First-principles data

Calculations on Fe2CoPd (space group P-6m2, no. 187) with DFT-PBEsol yield a magnetic moment of 1.78 μB/atom.
With WC, we obtain for Fe5Co3Mn2 (space group P4/mmm, no. 123) a magnetic moment of 1.86 μB/atom.
Calculations on antiperovskite Mn3AlN (space group Pm-3m, no. 221) with DFT-PBE yield a magnetic moment of 0.57 μB/atom.
With DFT-r2SCAN, we obtain for CaFeV3O8 (space group Cmc21) a magnetic moment of 0.24 μB/atom.
Calculations on Cs2RuCl6 (space group Fm-3m, no. 225) with TPSS yield a magnetic moment of 0.22 μB/atom.
With DFT-r2SCAN, we obtain for CeCu2Ge2 (space group I4/mmm, no. 139) a magnetic moment of 0.15 μB/atom.
With DFT (LDA), we obtain for Mn4N (space group Pm-3m, no. 221) a magnetic moment of 0.32 μB/atom. In the lab, Mn4N (Pm-3m) shows a saturation moment per atom of 0.2 μB (0 K).
With PBE+U, we obtain for Ba4GdAs2P2 (space group Cmce, no. 64) a magnetic moment of 0.81 μB/atom.
With AM05, we obtain for AgCrS2 (space group C2/m, no. 12) (-2.4% biaxial strain in the (001) plane) a magnetic moment of 0.00 μB/atom.
Calculations on L12 Pd3Fe with LDA (VWN) yield a magnetic moment of 1.05 μB/atom. As measured, it has a saturation moment per atom of 1 μB (Cu3Au type, approximate value).
Calculations on AlVO2Se2 (space group P-6m2, no. 187) (at 6 GPa) with PBE+D3(BJ) yield a magnetic moment of 0.06 μB/atom.
Calculations on Fe2Pt3Ni3 (space group P4mm) with DFT-PBEsol yield a magnetic moment of 1.14 μB/atom.
With DFT-r2SCAN, we obtain for Cu3MnSb2 (space group P4mm, no. 99) a magnetic moment of 0.69 μB/atom.
With SCAN, we obtain for BiRuAl2O6 (space group R3) (at 5 GPa) a magnetic moment of 0.10 μB/atom.
With DFT-r2SCAN, we obtain for Cs2KCo2F9 (space group P63/mmc) a magnetic moment of 0.57 μB/atom.
With DFT (LDA), we obtain for VSe2 (space group P-3m1) (+2.25% biaxial strain in the (0001) plane) a magnetic moment of 0.00 μB/atom.
With DFT-PBE, we obtain for InCrV2O8 (space group C2/m, no. 12) (-2% biaxial strain in the (001) plane) a magnetic moment of 0.25 μB/atom.
With DFT-PBE, we obtain for CrGeSeTe (space group R3m, no. 160) a magnetic moment of 1.00 μB/atom.
With WC, we obtain for MnCoPt3Pd3 (space group P-4m2, no. 115) a magnetic moment of 0.96 μB/atom.
Calculations on VPt2Se4Te2 (space group P-3m1) with PBE+D3(BJ) yield a magnetic moment of 0.16 μB/atom.
With DFT-PBE, we obtain for CaFeO2 (space group P4/mmm) (on the lattice of CaCuO2) a magnetic moment of 0.78 μB/atom.
Calculations on IrMn (space group P4/mmm, no. 123) (-1.2% biaxial strain in the (001) plane) with DFT (LDA) yield a magnetic moment of 0.00 μB/atom.
With DFT-r2SCAN, we obtain for MnP4 (space group I4/mmm, no. 139) (started as I4/mmm) (remark: not the ground state) a magnetic moment of 0.50 μB/atom.
With DFT-PBE, we obtain for KCrP2O7 (space group C2) a magnetic moment of 0.27 μB/atom.